First-principles data

Within r2SCAN, a (10-10)-cut slab of RuZn<sub>2</sub>Si (about 10 Å thick (on the ordered crystal's own axes), with Fe for the outermost Ru) (remark: doubtful) is found to have a work function of 4.01 eV. The (100) surface of VMoTaO<sub>6</sub> (P-42<sub>1</sub>m) (9.5 Å film) was studied in PBEsol, where its work function equals 4.97 eV.